With transition-state theory on ωB97M-V//r²SCAN+rVV10, we obtain for the reaction O-[C3H9Si]* + Hf(NMe2)4 → O-Hf(NMe2)3* + [C3H9Si]NMe2 (Hf(NMe2)4 = tetrakis(dimethylamido)hafnium) at a full inhibitor layer of (dimethylamino)trimethylsilane (bound by SiMe3(NMe2) → SiC3H9* + C2H6N*; 0.8 per nm²) on amorphous HfO2 with no terminating surface groups (1.19 nm² slab cell, gas phase at 10 Pa) (remark: not checked against measurements; one patch of a glass that a learned potential made; with estimated vibrations) an E_a(from adsorbed state, 250 °C) in the Arrhenius rate law of 1.41 eV, a base-10 logarithm of the unimolecular rate constant from the adsorbed state in s⁻¹ at 250 °C of -0.5, a log10(k_rev/s⁻¹) at 250 °C of -0.9 and a log10 of the reaction probability per surface collision at 250 °C of -4.3. With optB88-vdW//r²SCAN+rVV10, we obtain for WOCl4 adsorbed on a full inhibitor layer of aniline (bound by aniline → C6H6N* + ½ H2; 4.5 per nm²) on bare TiN(100) (1.78 nm² cell) (remark: not checked against measurements; the adsorbed precursor is ionized, so this holds only at about one per cell) an adsorption energy for molecular (undissociated) adsorption, negative if favorable of -1.01 eV.